compound  space group  system  method  remark  result
WN  Pm-3m  K migration by the interstitial mechanism  r2SCAN  not checked against measurements  Em (3D) 3.44 eV; highest saddle-point energy along the K diffusion path relative to bulk K 9.89 eV
iPrOH adsorbed on hydroxylated monoclinic HfO2(001), with 7.6 bridging OH per nm²  -  coverage 0.95 per nm², intact  RPBE-D3//r²SCAN+rVV10  not checked against measurements  electronic adsorption energy ΔE_ads, exothermic negative -1.01 eV
reaction Rh(MeCp)(chd)(g) + 3/2 O3(g) → Rh(s) + cyclo[C(CH2)CHCHCHCH](g) + C6H6(g) + 3/2 O2(g) + 3/2 H2O(g)  -  chd: 1,3-cyclohexadiene  ωB97M-V with measured sublimation enthalpies  this method missed its lab check  ΔrH(298 K) -5.94 eV
bare Cu(111)  -  C atom (in C5H4; bonded to H and 2 C, and to Cu of the surface; one of 4 alike) of the adsorbed product of the step C5H5* → C5H4* + H* (earlier: Cp is adsorbed alone), coverage 1.14 per nm²  r²SCAN ΔSCF on r²SCAN+rVV10 geometries  not checked against measurements; the product may have lower forms  core-level C 1s binding-energy shift (relative to C bonded to H and 2 C in gaseous CpH, C-C 1.35 to 1.46 Å, after adding the adsorbate-free surface's work function) -1.89 eV; initial-state part of the C 1s shift (relative to C bonded to H and 2 C in gaseous CpH, C-C 1.35 to 1.46 Å, after adding the adsorbate-free surface's work function) 1.25 eV; final-state (screening) part of the C 1s shift (relative to C bonded to H and 2 C in gaseous CpH, C-C 1.35 to 1.46 Å, after adding the adsorbate-free surface's work function) -3.14 eV
α-Al2O3  R-3c  vacancy–Y complex (V_Al–Y_Al), charge 0, spin 1/2, about C1 symmetry, nucleus: O with 4 Al at 1.84 to 2.01 Å, 2.51 Å from the atom with the most spin  PBEsol on HSE06 geometries  a lower, rearranged state exists  isotropic hyperfine interaction with the oxygen-17 nucleus -9.03 MHz; A_dip(¹⁷O) (A∥ = A_iso + 2A_dip) -18.2 MHz; oxygen-17 quadrupole coupling constant (QCC) 0.86 MHz; net unpaired spin inside the atomic Voronoi polyhedron 0.111 electrons
GaP  F-43m  S on P's site at the P core of the Lomer edge dislocation, Burgers vector 1/2⟨110⟩, line along ⟨110⟩, glide plane (001), core structure: 5/7 ring, one defect per 15.4 Å of line  HSE06 on r²SCAN geometries  the same calculation in r2SCAN missed its lab check in Si; may be much too strong, as the cell's other dislocations add to the shear; includes the potential of a charged line, which depends on the cell; the crystal between the cell's cores is strongly sheared  defect–dislocation binding energy at EF = EV + 0.37 eV, positive for attraction 0.10 eV; defect–dislocation binding energy at EF = EV + 1.59 eV, positive for attraction 0.62 eV
pristine Ir(111)  -  band of the symmetric C-H stretch of CH3 bonded to Si (2 modes per cell) at the reacting site after the step SiMe3* → SiMe2* + Me* (earlier: SiMe3(NMe2) dissociates at its bond to NMe2), 1.0 nm² cell  PBEsol  such values missed their lab check in r2SCAN+rVV10; the product may have lower forms  intensity-weighted band centre (harmonic) 2905 cm-1
clean tantalum (110) surface  -  ordered monolayer of the sulfonic acid C10H5F17O3S (R-SO3H → RSO3* + ½ H2, R = 1H,1H,2H,2H-perfluorodecyl), 2.61 molecules per nm², 1 per cell  rev-vdW-DF2  this kind of calculation missed its lab check; such tilts were far too large  tail-group tilt (from surface normal) 50 °
clean m-ZrO2(-111)  -  ligand transfer O* + COF2 → O-COF* + F*, which hands F to a top Zr atom (originally bonded to 6 O), 1.33 nm² cell  HSE06-D3(BJ)//r²SCAN+rVV10  not checked against measurements  pre-reaction adsorption energy, negative for a bound state -1.85 eV; energy of reaction at the most stable site found, referenced to the separated reactants -3.00 eV
Te-I  -  Co interstitial defect (Co_i), with the pure elements as reservoirs  r²SCAN+rVV10 with HSE06 band edges  an unsure finite-size correction; a lower state may be missing; not checked against measurements  energy of defect formation with the Fermi level at the gap centre 0.80 eV; equilibrium charge state for a mid-gap Fermi level 1 e
single-layer PtSe2 stacked on polar single-layer Al2Se3 with the α-In2Se3 structure  -  1×1 on 1×1 cells, the polar layer strained to fit, as the polar layer's dipole switches from away from PtSe2 to toward it  HSE06 on r²SCAN+rVV10 geometries  not checked against measurements  change in valence band offset (PtSe2 VBM minus polar-layer VBM) -2.037 eV; change in the site-averaged electrostatic potential difference (PtSe2 minus polar layer) 2.023 V
non-polar Pbcn phase of HfO2 with 6.25% of the cations replaced by Al and 6.25% by Ta  -  clamped to the polar phase's (001) plane at -2% biaxial strain, in its own lowest orientation, one quasi-random Hf28Al2Ta2O64 cell  r²SCAN+rVV10  -  effective coordination number of O 2.9; mean bond length at O sites 2.059 Å
non-crystalline InGaZnO4  -  reaction In-O + HF → In-F + H-O of one molecule with one In-O bond, mean over 3 typical bonds  rev-vdW-DF2 on r²SCAN+rVV10 geometries  the same calculation in r2SCAN+rVV10 missed its lab check on reaction energies; a learned potential made the glass; the search is unsure in glasses with a metal; at some sites the attacked bond doesn't fully break  reaction energy ΔE referenced to the isolated molecule and the bare glass, negative if favorable 0.16 eV
polar o-Hf0.5Zr0.5O2 co-doped on the cation sublattice with Y (6.25%) and Ta (6.25%)  -  (001) film at +2% biaxial strain, one quasi-random Hf14Zr14Y2Ta2O64 cell, uniform polarization reversal with the polar and spacer layers swapping roles  PBEsol  not checked against measurements  activation barrier for ferroelectric switching 11.5 meV per formula unit; energy of the polarization-reversed state with respect to the starting state, for a fixed dopant arrangement -2.5 meV per formula unit; ½ΔP on switching, c-axis component 45.9 μC/cm2
Cu2O  Pn-3m  Zn–N complex (Zn_Cu–N_O), in its lowest form at each charge  DD-r²SCAN  not checked against measurements  defect relaxation volume for q = 0 1.2 Å^3; formation energy sensitivity to equibiaxial tensile strain in the (001) plane for the defect with charge 0, ∂E_form/∂ε -2 meV/%; rate of change of the formation energy with uniaxial-stress tensile strain along [110], q = 0, lowest value over orientations -3 meV/%; strain derivative of the defect formation energy for uniaxial stress along [110] (tensile strain positive), charge state 0, maximum over defect orientations 2 meV/%
Si in place of one N atom in the top plane of the TiN(100) surface  -  Si relaxes off the site  rev-vdW-DF2  this method missed its lab check on pure metals; reference state: run without spin, though it may be magnetic  ΔE_seg (this site minus the equivalent site at 4.3 Å depth) -4.22 eV
gaseous Cr(CO)5(PF3)  -  name: pentacarbonyl(trifluorophosphine)chromium  ωB97M-V//ωB97X-D3(BJ)  not checked against measurements; far from the other functionals; the double hybrid and the other functionals disagree  adiabatic ionization energy 7.86 eV
reaction of adsorbed MoO2Br2 with adsorbed SiI3 to adsorbed MoO2Br and adsorbed SiBrI3 on Si-terminated hexagonal MoSi2(10-11)  -  -  r²SCAN+rVV10//rev-vdW-DF2  this method puts whole depositions too far uphill; the surface itself rearranges; an adsorbate has partly split  reaction energy E_rxn, non-interacting separate adsorbates 1.18 eV
GaN  P6_3mc  Ga recoil, wurtzite structure, bonded to 4 N, 192-atom cell at 0 K, kicked about 3° off [0001], 3° from pointing at a bonded neighbour, on a line that passes 0.1 Å from the N atom 1.9 Å ahead, one trajectory after a recoil of 42.8 eV  r²SCAN molecular dynamics  -  instantaneous KE of the primary recoil (t = 58.2 fs) 0.55 eV; instantaneous KE of the primary recoil (t = 86.02 fs) 0.68 eV; instantaneous KE of the primary recoil (t = 129.56 fs) 0.88 eV; instantaneous KE of the primary recoil (t = 195.35 fs) 1.82 eV; instantaneous KE of the primary recoil (t = 290.55 fs) 0.26 eV; instantaneous KE of the primary recoil (t = 434.49 fs) 0.53 eV
dissociation of adsorbed RuCl4 into adsorbed RuCl3 and Cl on Zn-precovered Ru(0001) (15.7 Zn atoms per nm²)  -  1.02 nm² cell  harmonic transition-state theory on optB88-vdW//rev-vdW-DF2  the same calculation in rev-vdW-DF2 missed its lab check on clean surfaces' barriers; may be too fast, as any rise to the separated fragments isn't counted  log10 k_fwd (s⁻¹) at 200 °C 7.3; log10 k_fwd (s⁻¹) at 300 °C 8.4; log10 k_fwd (s⁻¹) at 400 °C 9.2; log₁₀ of the surface reaction probability per collision from the gas phase at 300 °C 0.0
HfF4(100) with one added HfF4 unit  -  reaction Hf(HCOO)3* + F* + HCOOH(g) → Hf(HCOO)4* + HF(g) at the added Hf atom (originally bonded to 6 F), 1.52 nm² cell  rev-vdW-DF2//r²SCAN+rVV10  not checked against measurements  ΔE of ligand uptake 0.39 eV
4H-SiC  -  N–S complex (N_i–S_C), on the hexagonal site of C, net spin 1 μB at charge 0 and 0 μB at charge -1, in a metastable form at charge -1  DD-r²SCAN  one charge is never the lowest (negative U); such barriers missed their lab check, and real ones can be far lower  classical electron-capture energy barrier from the crossing of the configuration-coordinate curves, initial charge 0 0.01 eV; Marcus-theory energy barrier to electron capture, initial charge 0 0.03 eV
amorphous ternary oxide containing indium and zinc in a mole ratio of 1 to 3  -  Zn atom (with a share of the trapped electrons; neighbours O at 1.93 and 1.97 Å; nearest metal Zn at 2.37 Å; 1.53 Å from the defect) at an O vacancy with one H 3.2 Å away (charge -1; as H on metal; the missing O was bonded to 4 Zn; the metals nearest to the vacant site are Zn at 1.5 Å, Zn at 1.6 Å, Zn at 2.0 Å, Zn at 2.7 Å and Zn at 3.2 Å)  r2SCAN  such values missed their lab check; a learned potential made the glass; it may ionize in a larger cell; metals trap two of the electrons, and in HSE06 such forms are almost never as stable as charge +1  C_Q(⁶⁷Zn) 44.5 MHz; EFG tensor asymmetry 0.20
low quartz (SiO2)  -  H–vacancy complex (H_i–V_Si), net spin 1 μB at charge 0 and 0 μB at charge -1, in a metastable form at charge 0 and -1  r2SCAN  this method missed its lab check  acceptor level (0/-1) above Ev 2.07 eV; acceptor level (0/-1) below Ec 4.54 eV